{"compound": "GeSi3O8", "space_group": "C2/m", "system": "+3% biaxial strain in the (100) plane", "method": "GGA-PBE", "remark": "doubtful", "strain energy [meV atom⁻¹]": 23.47}
{"compound": "nevskite (BiSe)", "space_group": "P-3m1", "system": "(0001) in-plane biaxial strain of -1.6%", "method": "LDA", "strain energy [meV atom⁻¹]": 3.919, "mean in-plane stress σ∥ (positive = tensile) [GPa]": -1.364}